formula	symmetry	functional	remark	ΔH_mix relative to ZrCuAl (Imma) and ZrPdAl (Imma) [meV atom⁻¹]
Zr₄Cu₃PdAl₄	#10	optB88-vdW	doubtful: it includes the strain energy of another functional's geometry	1.198
Zr₂CuPdAl₂	#12	optB88-vdW	doubtful: it includes the strain energy of another functional's geometry	0.474